Computed values

Cu4GaTe5 in No. 160; optB88-vdW; DOS near E_F (about ±0.2 eV) 0.576 states/eV per atom
Al3Ga2Mg2(100) slab in No. 12, 14.2 Å film; r²SCAN+D3(BJ); DOS near E_F (about ±0.2 eV) 0.337 states/eV per atom
CP2Sc4(010) slab in No. 55, 15.5 Å film; DFT (PBEsol); DOS near E_F (about ±0.2 eV) 0.840 states/eV per atom
NbTi3 in No. 38; hybrid DFT (HSE06); DOS near E_F (about ±0.2 eV) 1.041 states/eV per atom; mean magnitude of the group velocity on the Fermi surface 3.802 10⁵ m/s
rocksalt CeSb(001) slab, 9.4 Å film; hybrid DFT (HSE06); DOS near E_F (about ±0.2 eV) 0.061 states/eV per atom; spin polarisation of the electronic states near the Fermi level 27.65 %; maximum atom-resolved spin moment 0.994 μ_B
O3TiW in No. 12; r²SCAN+D3(BJ); DOS near E_F (about ±0.2 eV) 0.559 states/eV per atom
PdPt2Te6(11-20) slab in No. 162, 10.5 Å film; HSE12s; DOS near E_F (about ±0.2 eV) 0.334 states/eV per atom
ScAuSn, (10-10) film, about 8 Å thick (on the ordered crystal's own axes), with Cu for the outermost Au; hybrid DFT (HSE06); DOS near E_F (about ±0.2 eV) 0.394 states/eV per atom
Mo3Pd2N in P4132, (001) surface, 8.5 Å film; DFT (r2SCAN); DOS near E_F (about ±0.2 eV) 0.726 states/eV per atom
FeNiPt in No. 5; vdW-DF-cx; DOS near E_F (about ±0.2 eV) 0.785 states/eV per atom; spin polarisation of the electronic states near the Fermi level -49.87 %; maximum atom-resolved spin moment 2.938 μ_B
Ag3In2Sn2 in No. 12; hybrid DFT (HSE06); DOS near E_F (about ±0.2 eV) 0.281 states/eV per atom
anticotunnite Mg2Si(010) slab, 4.2 Å film; DFT-LDA; DOS near E_F (about ±0.2 eV) 0.088 states/eV per atom
GeIrTi(010) slab in No. 62, 5.9 Å film; DFT (r2SCAN); DOS near E_F (about ±0.2 eV) 0.624 states/eV per atom
ZrTaSi in P4/nmm, (100) surface, 3.8 Å film; DFT (PBEsol); DOS near E_F (about ±0.2 eV) 1.060 states/eV per atom
Au2MgY(110) slab in No. 123, 9.6 Å film; HSE12s (remark: doubtful); DOS near E_F (about ±0.2 eV) 0.452 states/eV per atom
FeNiZn2(110) slab in No. 123, 5.5 Å film; DFT (r2SCAN); DOS near E_F (about ±0.2 eV) 0.602 states/eV per atom; spin polarisation of the electronic states near the Fermi level -33.95 %; maximum atom-resolved spin moment 2.941 μ_B
NbZn5Zr4 in No. 123; hybrid DFT (HSE06); DOS near E_F (about ±0.2 eV) 0.331 states/eV per atom
InNTi2 in No. 166; r²SCAN+SOC; DOS near E_F (about ±0.2 eV) 0.602 states/eV per atom; mean magnitude of the group velocity on the Fermi surface 2.606 10⁵ m/s
Ag3LaZn2(10-10) slab in No. 194, 7.9 Å film; vdW-DF-C09 (remark: doubtful: the cells may differ in a second way, such as a distortion that only some of them made, so their differences needn't come from the stated change); DOS near E_F (about ±0.2 eV) 0.444 states/eV per atom
Ir2Mo(100) slab in No. 62, 9.5 Å film; HSEsol; DOS near E_F (about ±0.2 eV) 0.567 states/eV per atom
AuNiPd2(110) slab in No. 123, 5.9 Å film; DFT (PBEsol); DOS near E_F (about ±0.2 eV) 1.342 states/eV per atom; spin polarisation of the electronic states near the Fermi level -65.16 %; maximum atom-resolved spin moment 0.978 μ_B
Zn3Zr2(100) slab in No. 43, 4.6 Å film; r²SCAN+SOC; DOS near E_F (about ±0.2 eV) 0.855 states/eV per atom
VIr2 in I41/amd, (001) surface, 17.3 Å film; DFT (r2SCAN); DOS near E_F (about ±0.2 eV) 0.763 states/eV per atom; spin polarisation of the electronic states near the Fermi level 34.80 %; maximum atom-resolved spin moment 1.152 μ_B
CuSeTe(001) slab in No. 198, 12.6 Å film; BLYP; DOS near E_F (about ±0.2 eV) 0.652 states/eV per atom
CoCuNi(110) slab in No. 99, 5.2 Å film; HISS; DOS near E_F (about ±0.2 eV) 0.251 states/eV per atom; spin polarisation of the electronic states near the Fermi level 0.81 %; maximum atom-resolved spin moment 2.237 μ_B
Ba4Mg5Y, (110) film, about 12 Å thick (on the ordered crystal's own axes), with Ca for the outermost Ba; DFT (PBEsol); DOS near E_F (about ±0.2 eV) 1.079 states/eV per atom
La2Pd2Sn(100) slab in No. 127, 15.6 Å film; hybrid DFT (HSE06); DOS near E_F (about ±0.2 eV) 0.472 states/eV per atom
CuNb5 in No. 123; GAM; DOS near E_F (about ±0.2 eV) 1.060 states/eV per atom
lacunar spinel GaSe8V4(001) slab in No. 216, 10.0 Å film; DFT (PBEsol); DOS near E_F (about ±0.2 eV) 0.399 states/eV per atom; spin polarisation of the electronic states near the Fermi level 19.23 %; maximum atom-resolved spin moment 1.306 μ_B
CoHfSi in No. 129; HISS; DOS near E_F (about ±0.2 eV) 0.468 states/eV per atom
CHf2In in No. 160; r²SCAN+SOC; DOS near E_F (about ±0.2 eV) 0.230 states/eV per atom; mean magnitude of the group velocity on the Fermi surface 6.578 10⁵ m/s
Co2Ga2Ge(10-10) slab in No. 164, 6.8 Å film; DFT (PBEsol); DOS near E_F (about ±0.2 eV) 0.799 states/eV per atom